DFT results

1. Ga2Se2Te (I41md): r2SCAN meta-GGA lowest q = 0 optical phonon frequency ν_opt (minus sign if imaginary) 45.01 cm^-1, direction-averaged optical dielectric constant 6.249, polarization-averaged long-wavelength refractive index 2.500, birefringence Δn (n_e − n_o) -0.095
2. HfZr2 (P6/mmm), ε_biax = -1% in the (0001) plane: HSE03 lowest q = 0 optical phonon frequency ν_opt (minus sign if imaginary) 114.8 cm^-1
3. SrAuZn2Sn (Imm2): PET-MAD-S 1.6 (machine-learned potential) lowest q = 0 optical phonon frequency ν_opt (minus sign if imaginary) 58.12 cm^-1
4. Cs2GaScO4 (P2/m): HSE06 hybrid DFT lowest q = 0 optical phonon frequency ν_opt (minus sign if imaginary) 11.58 cm^-1
5. HfTiSi (P-62m): PET-OMat-S (machine-learned potential) lowest q = 0 optical phonon frequency ν_opt (minus sign if imaginary) 107.0 cm^-1
6. MgTlO6I (P312), at 16 GPa: DFT-LDA lowest q = 0 optical phonon frequency ν_opt (minus sign if imaginary) 57.33 cm^-1
7. ordered Sn0.25Ge1.75C (P3m1): DFT (PBEsol) lowest q = 0 optical phonon frequency ν_opt (minus sign if imaginary) 40.77 cm^-1
8. Mg2Hf3Cu (P4/mmm): MACE-MPA-0 (machine-learned potential) lowest q = 0 optical phonon frequency ν_opt (minus sign if imaginary) 57.69 cm^-1
9. ZnSiO3 ilmenite, uniaxial strain ∥ [1-100]: -1.5%: HSE06 hybrid DFT lowest q = 0 optical phonon frequency ν_opt (minus sign if imaginary) 145.9 cm^-1
10. CaNiZn4 (P-6m2): DFT (PBEsol) lowest q = 0 optical phonon frequency ν_opt (minus sign if imaginary) 91.52 cm^-1, phonon contribution to the basal-plane electrical resistivity at 300 K 20.53 uOhm cm, 300 K lattice-scattering resistivity along c 11.29 uOhm cm, electron-phonon coupling strength λ 0.438, electron mean free path (EMFP) at 300 K 7.848 nm
11. PtIr2Cu3 (P-6m2), +2.25% biaxial strain in the (0001) plane: r2SCAN meta-GGA lowest q = 0 optical phonon frequency ν_opt (minus sign if imaginary) 43.27 cm^-1
12. half-Heusler ZrCoAs, ε_biax = -1.2% in the (001) plane: HSE06 hybrid DFT lowest q = 0 optical phonon frequency ν_opt (minus sign if imaginary) 222.4 cm^-1
13. ordered In0.2Ga0.8Sb (Imm2): PET-OMat-S (machine-learned potential) lowest q = 0 optical phonon frequency ν_opt (minus sign if imaginary) 37.49 cm^-1, directionally averaged lattice thermal conductivity κ_L at 300 K 10.49 W m-1 K-1, isotropic average of the lattice thermal conductivity tensor at 300 K in the absence of isotopic disorder 10.59 W m-1 K-1; vs lab value: In0.2Ga0.8Sb (alloy, F-43m): thermal conductivity = 0.068 W/(cm K), or 6.8 W/(m K) (polycrystal, 300 K)
14. Cs2YbCl4 (I4/mmm), -0.75% biaxial strain in the (001) plane: DFT (PBEsol) lowest q = 0 optical phonon frequency ν_opt (minus sign if imaginary) 40.43 cm^-1
15. ordered PbSi0.25Ge0.75 (P3m1): r2SCAN meta-GGA lowest q = 0 optical phonon frequency ν_opt (minus sign if imaginary) 24.83 cm^-1
16. Ca4Pt2FeNiN2 (I4/mmm), -0.8% biaxial strain in the (001) plane: MACE-MPA-0 (machine-learned potential) lowest q = 0 optical phonon frequency ν_opt (minus sign if imaginary) 39.12 cm^-1
17. PdNiTe4 (P2/m), shear strain of +2.25% between the [001] and [010] directions: rVV10 lowest q = 0 optical phonon frequency ν_opt (minus sign if imaginary) 64.23 cm^-1
18. HgZn4SSe4 (R3m): HSE06 hybrid DFT lowest q = 0 optical phonon frequency ν_opt (minus sign if imaginary) 25.88 cm^-1
19. ZrCdGa2 (P4/mmm): vdW-DF2 lowest q = 0 optical phonon frequency ν_opt (minus sign if imaginary) 87.15 cm^-1
20. YScAlN3 (P3m1): DFT (PBEsol) lowest q = 0 optical phonon frequency ν_opt (minus sign if imaginary) 146.6 cm^-1, directionally averaged lattice thermal conductivity κ_L at 300 K 8.154 W m-1 K-1, lattice thermal conductivity κ_⊥ (normal to c) at 300 K 8.431 W m-1 K-1, c-axis phonon thermal conductivity κ_ph at T = 300 K 7.600 W m-1 K-1, isotropic average of the lattice thermal conductivity tensor at 300 K in the absence of isotopic disorder 8.155 W m-1 K-1
21. Y5Co4Cu (P4/mmm), at the lattice parameters of Sc5Co4Cu: DFT (PBEsol) lowest q = 0 optical phonon frequency ν_opt (minus sign if imaginary) 55.56 cm^-1
22. Cd3ZnSTe3 (R3m), ε_biax = +1.5% in the (11-20) plane: HSE06 hybrid DFT lowest q = 0 optical phonon frequency ν_opt (minus sign if imaginary) 27.48 cm^-1
23. Hf2MoNi (P4/mmm): DFT-LDA (remark: doubtful: differences from other cells or methods may come from unequal k-meshes, smearings or other settings) lowest q = 0 optical phonon frequency ν_opt (minus sign if imaginary) 72.30 cm^-1
24. Sr4SnTe5 (I4/mmm): DFT (PBEsol) lowest q = 0 optical phonon frequency ν_opt (minus sign if imaginary) -50.26 cm^-1